α-cristobalite SiO$_2$(101) surface with 4.9 single silanol groups per nm², band of the symmetric N-C stretch of CH3 bonded to N (mixed with the rock of CH3 bonded to N; one mode per cell) at the reacting site after the step O-H* + SiMe2(NMe2)2 → O-SiMe2(NMe2)* + HNMe2, 1.6 nm² supercell by r²SCAN+rVV10 (remark: not checked against measurements; the product may have lower forms) → IR intensity per cell from the dynamic dipole normal to the surface 7.6 km/mol
clean Si(111)-2×2 with adatoms, band of the antisymmetric C-H stretch of CH3 bonded to Si (2 modes per cell) at the reacting site after the step SiH3CH3(g) → SiH2CH3* + H* (at an adatom and the nearest rest atom (bare Si and bare Si)), 1.5 nm² supercell by r²SCAN+rVV10 (remark: not checked against measurements; this method's intensities are noisy on Si and Ge, and weak ones by twofold or more; the product may have lower forms) → IR intensity per cell from the dynamic dipole normal to the surface 1.7 km/mol
β-Si$_3$N$_4$(0001) surface terminated with 6.0 NH$_2$ and 6.0 NH per nm², band of the Si-N stretch of NH2 bonded to Si (mixed with the motion of the slab's own bonds; 3 modes per cell) at the reacting site before the step N-H* + Hf(OMe)4 → N-Hf(OMe)3* + MeOH, 1.5 nm² supercell by rev-vdW-DF2 (remark: not checked against measurements) → IR intensity per cell from the dynamic dipole normal to the surface 55 km/mol
hydroxylated α-Al$_2$O$_3$(0001) (15.3 bridging OH/nm²), band of the Al-O stretch of OH bonded to two Al and Hf (mixed with the motion of the slab's own bonds; bend of OH bonded to two Al; the lower in wavenumber of 2 such; one mode per cell) at the reacting site after the step O-H* + O-HfCl3* → (O)2HfCl2* + HCl (earlier: HfCl4 binds at O-H and loses Cl as HCl), 1.4 nm² supercell by DFT (PBEsol) (remark: not checked against measurements; the product may have lower forms; less sure, as it couples to atoms that were held; rough, from few k-points) → IR band intensity per simulation cell (sum over both field directions parallel to the surface) 20 km/mol
clean Ge(001)-2×1, band of the twist of SiH2 bonded to Ge and Si (mixed with the rock of SiH3 bonded to Si; wag of SiH2 bonded to Ge and Si; one mode per cell) at the reacting site after the step Si2H6(g) → Si2H5* + H* (at neighbouring atoms of two dimers in one row (bare Ge and bare Ge)), 2.6 nm² cell by rev-vdW-DF2 (remark: not checked against measurements; the product may have lower forms) → IR intensity per cell from the dynamic dipole normal to the surface 6.3 km/mol
HfO$_2$($\bar{1}$11) (monoclinic, hydroxylated, terminal OH 2.3/nm², bridging OH 2.3/nm²), band of the O-H stretch of OH bonded to Hf (one mode per cell) at the reacting site before the step OH* + EtSH → SEt* + H2O, 1.3 nm² supercell by DFT (PBEsol) (remark: not checked against measurements; rough, from few k-points) → IR band intensity per simulation cell (sum over both field directions parallel to the surface) 9.7 km/mol
AlN(10$\bar{1}$0) passivated with one OH group on every outermost Al and one H atom on every outermost N, band of the N-H stretch of weakly hydrogen-bonded NH bonded to three Al (6 modes per cell), 0.9 nm² supercell by DFT (PBEsol) (remark: not checked against measurements) → IR intensity per cell from the dynamic dipole normal to the surface 130 km/mol